DFT results

With vdW-DF-cx, we obtain for a two-dimensional (2D) nanosheet of hexagonal tungsten(IV) telluride [P-6m2] (3-layer stack) (remark: doubtful) an E_vac − E_CBM of 3.75 eV.
With DFT (LDA), we obtain for a two-dimensional (2D) nanosheet of monoclinic ordered PtS0.25SeTe0.75 [Pm] (1 monolayer) (remark: doubtful) an E_vac − E_CBM of 4.67 eV.